DFT results

YAgSnS3 (space group Pnma)
functional: DFT (r2SCAN)
average net Bader charge per Ag atom: 0.35 e
average net Bader charge per Y atom: 2.02 e
average net Bader charge per Sn atom: 1.11 e
average net Bader charge per S atom: -1.16 e

YRuAl11 (space group C2/m)
functional: DFT (r2SCAN)
average net Bader charge per Y atom: 1.57 e
average net Bader charge per Ru atom: -4.89 e
average net Bader charge per Al atom: 0.30 e

Mo₃C₂ (space group R3̄c, no. 167)
functional: DFT (r2SCAN)
average net Bader charge per Mo atom: 1.02 e
average net Bader charge per C atom: -1.53 e

YMg9Pd2 (space group I41/amd)
functional: DFT (r2SCAN)
average net Bader charge per Y atom: 1.41 e
average net Bader charge per Pd atom: -4.60 e

Bi₂ZnCrO₆ (space group Cm, no. 8)
functional: r2SCAN+U
average net Bader charge per Bi atom: 1.94 e
average net Bader charge per Zn atom: 1.36 e
average net Bader charge per Cr atom: 2.03 e
average net Bader charge per O atom: -1.21 e

CrIrO4 (space group I41md)
functional: r2SCAN+U
average net Bader charge per Cr atom: 1.99 e
average net Bader charge per Ir atom: 2.00 e
average net Bader charge per O atom: -1.00 e

Ba2AgOsO6 (space group I4/m)
functional: DFT (r2SCAN)
average net Bader charge per Ag atom: 0.77 e
average net Bader charge per Ba atom: 1.63 e
average net Bader charge per Os atom: 2.69 e
average net Bader charge per O atom: -1.12 e

Mg₃IrGa (space group Pmmn, no. 59)
functional: DFT (r2SCAN)
average net Bader charge per Mg atom: 1.52 e
average net Bader charge per Ir atom: -3.17 e
average net Bader charge per Ga atom: -1.38 e

Y6C4Te (space group Cmcm)
functional: DFT (r2SCAN)
average net Bader charge per Y atom: 1.73 e
average net Bader charge per C atom: -2.22 e
average net Bader charge per Te atom: -1.50 e

Ba2ZnSn7 (space group P-4m2)
functional: DFT (r2SCAN)
average net Bader charge per Ba atom: 1.32 e
average net Bader charge per Zn atom: -0.16 e
average net Bader charge per Sn atom: -0.35 e

Ti4C3S (space group P63/mmc)
functional: DFT (r2SCAN)
average net Bader charge per Ti atom: 1.73 e
average net Bader charge per C atom: -1.89 e
average net Bader charge per S atom: -1.25 e

YMgCuZn (space group F4̄3m, no. 216)
functional: DFT (r2SCAN)
average net Bader charge per Y atom: 1.49 e
average net Bader charge per Mg atom: 1.50 e
average net Bader charge per Cu atom: -1.53 e
average net Bader charge per Zn atom: -1.46 e

Fr₂NaYbAt₆ (space group Fm3̄m, no. 225)
functional: r2SCAN+rVV10
average net Bader charge per Fr atom: 0.84 e
average net Bader charge per Na atom: 0.85 e
average net Bader charge per Yb atom: 1.67 e
average net Bader charge per At atom: -0.70 e

Sr2MgPt4Si3 (space group P-4m2)
functional: DFT (r2SCAN)
average net Bader charge per Sr atom: 1.41 e
average net Bader charge per Mg atom: 1.56 e
average net Bader charge per Pt atom: -1.56 e
average net Bader charge per Si atom: 0.63 e

SrMg9Ag3 (space group C2/m)
functional: DFT (r2SCAN)
average net Bader charge per Sr atom: 1.26 e
average net Bader charge per Mg atom: 0.91 e
average net Bader charge per Ag atom: -3.16 e

TlFeSe₂ (space group C2/m, no. 12)
functional: r2SCAN+rVV10
average net Bader charge per Tl atom: 0.60 e
average net Bader charge per Fe atom: 0.91 e
average net Bader charge per Se atom: -0.76 e

IrCuB (space group Fdd2)
functional: DFT (r2SCAN)
average net Bader charge per Ir atom: -0.54 e
average net Bader charge per Cu atom: 0.35 e
average net Bader charge per B atom: 0.19 e

FeSb(PO₄)₂ (space group P2₁/m, no. 11)
functional: r2SCAN+U+rVV10
average net Bader charge per Fe atom: 2.03 e
average net Bader charge per Sb atom: 2.13 e
average net Bader charge per P atom: 3.88 e
average net Bader charge per O atom: -1.49 e

Ta₃SiC₂ (space group P6₃/mmc, no. 194)
functional: DFT (r2SCAN)
average net Bader charge per Ta atom: 1.63 e
average net Bader charge per Si atom: -0.94 e
average net Bader charge per C atom: -1.97 e

Pd₇SnGe₂ (space group I4/mmm, no. 139)
functional: DFT (r2SCAN)
average net Bader charge per Pd atom: -0.26 e
average net Bader charge per Sn atom: 0.81 e
average net Bader charge per Ge atom: 0.50 e

LaZn₂Al₂ (space group I4/mmm, no. 139)
functional: DFT (r2SCAN)
average net Bader charge per La atom: 1.42 e
average net Bader charge per Zn atom: -1.29 e
average net Bader charge per Al atom: 0.58 e

Sc5Pd4Ag (space group P4/mmm)
functional: DFT (r2SCAN)
average net Bader charge per Sc atom: 1.59 e
average net Bader charge per Pd atom: -1.64 e
average net Bader charge per Ag atom: -1.39 e

NaLi₃TiS₄ (space group P4̄3m, no. 215)
functional: DFT (r2SCAN)
average net Bader charge per Na atom: 0.89 e
average net Bader charge per Li atom: 0.88 e
average net Bader charge per Ti atom: 1.76 e
average net Bader charge per S atom: -1.32 e

KTcH2Br8 (space group P-1)
functional: r2SCAN+rVV10
average net Bader charge per K atom: 0.86 e
average net Bader charge per Tc atom: 1.42 e
average net Bader charge per H atom: 0.22 e
average net Bader charge per Br atom: -0.34 e

HfNb₂Cr₈Al (space group R3m, no. 160)
functional: DFT (r2SCAN)
average net Bader charge per Hf atom: 1.27 e
average net Bader charge per Nb atom: 0.75 e
average net Bader charge per Cr atom: -0.45 e
average net Bader charge per Al atom: 0.80 e

CoNb₂S₄ (space group Pnnm, no. 58)
functional: DFT (r2SCAN)
average net Bader charge per Co atom: 0.85 e
average net Bader charge per Nb atom: 1.55 e
average net Bader charge per S atom: -0.99 e

Ba₃Zr₂Se₇ (space group I4/mmm, no. 139)
functional: r2SCAN+rVV10
average net Bader charge per Ba atom: 1.52 e
average net Bader charge per Zr atom: 2.05 e
average net Bader charge per Se atom: -1.24 e

YAsO₃ (space group R3̄, no. 148)
functional: r2SCAN+rVV10
average net Bader charge per Y atom: 2.26 e
average net Bader charge per As atom: 1.77 e
average net Bader charge per O atom: -1.34 e

CaLaZnGe (space group F-43m)
functional: DFT (r2SCAN)
average net Bader charge per Ca atom: 1.32 e
average net Bader charge per La atom: 1.28 e
average net Bader charge per Zn atom: -0.90 e
average net Bader charge per Ge atom: -1.70 e

UAs₂ (uranium diarsenide) (space group P4/nmm, no. 129)
functional: DFT (r2SCAN)
average net Bader charge per U atom: 1.68 e
average net Bader charge per As atom: -0.84 e

Rb₂Al₂O(PO₄)₂ (space group P1̄, no. 2)
functional: DFT (r2SCAN)
average net Bader charge per Rb atom: 0.90 e
average net Bader charge per Al atom: 2.58 e
average net Bader charge per P atom: 3.89 e
average net Bader charge per O atom: -1.64 e

K2NaZnH5 (space group I4/mcm)
functional: DFT (r2SCAN)
average net Bader charge per K atom: 0.78 e
average net Bader charge per Na atom: 0.88 e
average net Bader charge per Zn atom: 0.57 e
average net Bader charge per H atom: -0.60 e